Computed values

Cd₈GdHg₂₂LiS₃₂ (P4̄2m); r²SCAN; D_calc: 6.53 g/cc; decomposition energy (negative if stable): 43 meV atom⁻¹; E_coh per atom: 2.31 eV per atom
Y3WO7 (Cmcm); r²SCAN+U (remark: the magnetic order is undecided); magnetic moment: 0.1 μ_B/atom
Ca3Al2Si3O12 (Ia-3d); HSE; calculated band-gap energy: 7.1 eV
MoNb₅Sb₂ (P4₂/nnm), oxygen interstitial defect; r²SCAN (remark: in a cell of 16 atoms); binding energy of an extra oxygen atom to the host lattice: 2.07 eV; lattice volume expansion due to a single oxygen interstitial: 11.3 Å3